DFT results

Formula & System & Method & Total spin moment m$_s$ of the cell [Bohr magnetons] & Largest local magnetic moment (spin contribution) [Bohr magnetons] \\
\hline
beta-gallium(III) selenide & nickel replacing gallium (Ni$_{Ga}$) (site 2 of 2), substituted fraction x = 1/12 & GAM & 2.94 & 1.209 \\